Computed values

Calculations on an O atom (of a hydroxyl; neighbours In at 2.17 Å (which has 6 O), In at 2.18 Å (6 O), In at 2.37 Å (4 O); H at 0.990 Å; 0.99 Å from the defect) at interstitial H (charge -1; as a hydroxyl; nearest metals Zn at 2.2 Å, In at 2.6 Å, Ga at 2.6 Å, In at 2.7 Å and In at 2.8 Å) in amorphous InGaZnO4 (cooled at 3 K/ps) with HSE06 ΔSCF on r2SCAN geometries (remark: a learned potential made the glass; metals trap two of the electrons, and in HSE06 such forms are almost never as stable as charge +1; includes a lasting rearrangement of the glass; without the cell's charged background, about 0.2 eV higher per unit of positive charge) yield a XPS chemical shift ΔEb of the O 1s level relative to its mean in the defect-free film of 1.18 eV.